First-principles data

Ba₂AuAs [R-3m] by PBEsol on HSE06 bands with spin–orbit coupling => electron mobility at 300 K (mean over directions) 141.0 cm²/(V s), electron mobility at 300 K (in the basal plane) 129.8 cm²/(V s), electron mobility at 300 K (along c) 163.3 cm²/(V s)
MgPd₅Te [P4/mmm] by optB86b-vdW => formation energy -0.43 eV/atom
CaF2-type cobalt disilicide by PBEsol => phonon-limited resistivity at 300 K 9.1 μΩ cm; vs experimental value: resistivity 15 μΩ cm (fluorite, 298 K, approximate)
Sc3HfN4 [Cmmm] by HSE06 => density of states within about 0.2 eV of the Fermi level 0.117 states/eV per atom, shear modulus (Hill average) 183.3 GPa, Young's modulus (Hill average) 435.9 GPa, Poisson's ratio (Hill average) 0.189, longitudinal speed of sound in a polycrystal 8.404 km/s, transverse speed of sound in a polycrystal 5.205 km/s